DFT results

PET-MAD-S 1.6 (machine-learned potential) run on FrNa2AsS4 in I-42m, #121 finished: Hill-averaged shear modulus G_H = 5.28 GPa, E_VRH = 14.74 GPa, C11 = 41.13 GPa, C12 = 23.71 GPa, C13 = 15.29 GPa, C33 = 29.81 GPa
TPSS run on Sn4N in Cmmm, #65 finished: computed electronic band gap = 0.00 eV
TASK run on SrGeSSe in P4/mmm finished: electron band mass = 0.19 m0
DFT-r2SCAN run on LiSrSb in P4/nmm, #129 (remark: without LO-TO splitting) finished: maximum zone-center phonon frequency (no LO-TO splitting) = 356 cm-1